{"compound": "P42/mnm SnO2 with [Br_O] = 1.1×10²¹ cm⁻³ (2.08% of O sites)", "system": "periodic array of neutral dopants, at the undoped r2SCAN lattice, site symmetry m, no spin-orbit coupling", "method": "TASK on r2SCAN geometries", "remark": "not checked against measurements; another form is close in energy, and other methods may prefer it", "height of the Fermi level above the conduction band bottom for rigid-band doping of the pure crystal to the same free-electron density [eV]": 1.210, "N(EF) of the undoped host with rigid bands filled to the same electron concentration [per eV per cm³]": 1.8e+21}
{"compound": "Pca2₁ Hf0.5Zr0.5O2 with 12.5% Nb on cation sites and 6.25% N on anion sites", "system": "unstressed, disorder represented by a single Hf14Zr14Nb4O60N4 quasirandom cell", "method": "r2SCAN+rVV10", "crystal volume per cation-sublattice site [Å³]": 33.25, "mean polar shift of the anions from ideal fluorite positions [Å]": 0.286}